Simulation summary

With r2SCAN+rVV10, we obtain for La2SiAs [Cmcm, No. 63] a calculated E_gap of 0.0 eV.
Calculations on Tl2NpSnS4 [P2/m, No. 10] with r2SCAN+rVV10 yield a calculated E_gap of 0.2 eV.
Calculations on MnPd6In5 [Cmmm] with r2SCAN yield a calculated E_gap of 0.0 eV.
With r2SCAN, we obtain for SrMg2Cu4 [I4/mcm, No. 140] a calculated E_gap of 0.0 eV.
With r2SCAN, we obtain for SrLaNi2Ge4 [Amm2, No. 38] a calculated E_gap of 0.0 eV.
With HSE06, we obtain for CuCdGaS3 [Cm] a calculated E_gap of 1.4 eV.
With HSE06, we obtain for Ba2MnB6O12 [R-3, No. 148] a calculated E_gap of 5.1 eV.
Calculations on Tl2PtBrCl3 [Amm2] with HSE06 yield a calculated E_gap of 2.2 eV.
With r2SCAN+U+rVV10, we obtain for CsAgCuCl4 [P21/m, No. 11] a calculated E_gap of 0.4 eV.
With HSE06, we obtain for PdSnS4 [P2/m, No. 10] a calculated E_gap of 0.9 eV.
Calculations on C9H10N4O3 [P-1, No. 2] with HSE06 yield a calculated E_gap of 4.5 eV.
With HSE06, we obtain for NaCl-type erbium phosphide (remark: 4f levels left out) a calculated E_gap of 0.0 eV.
With r2SCAN, we obtain for Ag2ZrIn [P4mm] a calculated E_gap of 0.0 eV.
Calculations on Mn(OH)Cl [Pnma, No. 62] with HSE06 yield a calculated E_gap of 4.7 eV.
With HSE06, we obtain for Lu-123 (Ba2LuCu3O7) a calculated E_gap of 0.0 eV.
Calculations on Rb2CeSe3 [C2/m] with HSE06 yield a calculated E_gap of 1.9 eV.